Computed values

| Crystal | Space group | Case | Method | Remark | Work function Φ [eV] |
|---|---|---|---|---|---|
| monoclinic Ag2Au5 | C2/c | (110) slab, 9.3 Å thick | HISS | - | 4.92 |
| tetragonal Ti2HfSi2 | P4/mbm | (101) slab, 6.0 Å thick | r²SCAN+SOC | - | 3.57 |
| Ti2RuSi2 | P4/mbm | (100) surface, 9.2 Å film | N12 | - | 4.01 |
| rhombohedral WRbCl6 | R-3m | (11-20) slab, 9.5 Å thick | HSE06 | - | 5.43 |
| Co2Ge | P4/nmm | (001) surface, 17.5 Å film | rev-vdW-DF2 | - | 4.76 |
| orthorhombic CoZrMg | Cmcm | (001) slab, 11.9 Å thick | r2SCAN | - | 3.70 |
| GaPt2Mg4Ge | - | thin film exposing the (11-20) face, ~11 Å thick, indexed on the ordered crystal's axes, outermost Mg replaced by Hg | PBEsol | - | 4.59 |
| tetragonal Al5Ni2Ta | I4/mmm | (100) slab, 3.9 Å thick | PBEsol | - | 4.44 |
| Sn6Pd4La | - | thin film exposing the (001) face, ~10 Å thick, indexed on the ordered crystal's axes, outermost Sn replaced by Ge | r2SCAN | - | 4.59 |
| trigonal W3V4Ti2 | P-3m1 | (10-11) slab, 10.2 Å thick | r2SCAN | doubtful | 3.67 |
| tetragonal Pd2Sc3 | P4/mbm | (100) slab, 7.3 Å thick | r2SCAN | - | 3.59 |
| orthorhombic Cu3Ca2O5 | Cmmm | (100) slab, 3.8 Å thick | WC | doubtful | 4.72 |
| tetragonal RuSrP | P4/nmm | (100) slab, 4.0 Å thick | HSE06 | - | 3.67 |
| ScAgAs2 | - | (101) film, about 11 Å thick (on the ordered crystal's own axes), with Cd for the outermost Ag | TASK | - | 2.62 |
| LaSc2Ni | P4/mmm | (110) surface, 11.4 Å film | PBEsol | - | 3.26 |
| tetragonal YMg2Sr | P4/mmm | (110) slab, 8.4 Å thick | TASK | - | 2.91 |
| cubic WRb2Br6 | Fm-3m | (111) slab, 11.9 Å thick | r2SCAN | - | 4.24 |
| WTiSi2C4 | P3m1 | (11-20) surface, 7.9 Å film | HSE12s | - | 4.13 |
| orthorhombic InLa2Ge | Amm2 | (110) slab, 9.4 Å thick | HISS | - | 3.32 |
| tetragonal CuRu4Nb3 | I4/mmm | (100) slab, 11.0 Å thick | PBEsol | - | 4.62 |
| YScIrZn | - | (110) film, about 10 Å thick, with Lu for the outermost Sc | r2SCAN | - | 3.39 |
| monoclinic AgSbSe3 | C2/m | (100) slab, 6.8 Å thick | r2SCAN | doubtful | 5.29 |
| Ga2SnBi2 | I4/mmm | (101) surface, 7.5 Å film | HSE06 | - | 4.08 |
| tetragonal Zr4HfC5 | I4/mmm | (110) slab, 7.0 Å thick | PBEsol | - | 3.90 |
| orthorhombic Zn8Ag2Ir | Immm | (001) slab, 17.0 Å thick | PBEsol | - | 4.16 |
| Y5Ru4Ni | P4/mmm | (101) surface, 9.9 Å film | MVS | - | 3.21 |
| tetragonal AlRh8 | I4/mmm | (110) slab, 22.7 Å thick | r²SCAN+D3(BJ) | - | 4.95 |
| Nb2RhS6 | - | neutral Rh vacancy in a sheet, 45-atom cell | PBEsol | - | 5.95 |
| Rh5Zn | - | (101) film, about 10 Å thick ({331} on the underlying cubic axes), with Ir for the outermost Rh | HSE12s | - | 4.94 |
| Ti3Mo2 | R-3m | (0001) surface, 18.3 Å film | HSE06 | - | 3.61 |
| cubic AlPd4 | P2_13 | (001) slab, 13.2 Å thick | MS-B86bl | - | 4.49 |
| trigonal Ni2ScLaSi2 | P-3m1 | (11-20) slab, 4.1 Å thick | PBEsol | - | 3.47 |